[mBJ] cubic ordered Mg0.75Zn0.25O in P-43m: computed largest gap near E_F = 4.686 eV, computed energy gap between occupied and unoccupied states = 4.686 eV
[vdW-DF-C09] orthorhombic ClO4Y3 in Cmcm: computed largest gap near E_F = 4.224 eV, computed energy gap between occupied and unoccupied states = 4.224 eV